DFT results

* D023 Al<sub>3</sub>Hf (space group I4/mmm), substitutional Nb impurity at the Hf site, 25% Nb doping: DFT-r2SCAN length of lattice vector a 3.949 Å, cell parameter along the c axis 16.96 Å, mean distance between the dopant and its 12 nearest neighbours 2.852 Å, relative variation of the volume per atom -1.783 %